YAlTaNbO8 (#3) / mBJ (remark: doubtful) / average electron effective mass: 4.93 m0
ordered Hg0.2Zn0.8Se0.8Te0.2 (#44), (001)-plane biaxial strain: +2.4%, cell clamped out of plane / r²SCAN / average electron effective mass: 0.08 m0
ordered Ge0.25Si0.75O2 (#5), (001)-plane biaxial strain: +2%, cell clamped out of plane / PBEsol / average electron effective mass: 0.60 m0
MgHg3Ge2Se8 (C2), +0.8% biaxial strain in the (001) plane / PBE / average electron effective mass: 0.09 m0
CsAu3PCl (#156) / r²SCAN+D3(BJ) (remark: doubtful: it relaxed to a cell whose proportions differ from the given one's by over 8%) / average electron effective mass: 0.20 m0
cuprite (Cu2O), +4.5% shear deformation between [001] and [110] / PBE / average electron effective mass: 0.97 m0 [measured: unstrained Cu2O (Pn-3m): electron mass = 0.99 m_e]
ottemannite Sn2S3 (#62), +0.75% shear deformation between [010] and [001] / rev-vdW-DF2 (remark: doubtful) / average electron effective mass: 0.88 m0
wurtzite GaN (P63mc), +1% uniaxial strain along [11-20] / PBE / average electron effective mass: 0.15 m0 [measured: unstrained GaN (P63mc): electron mass = 0.2 m_e]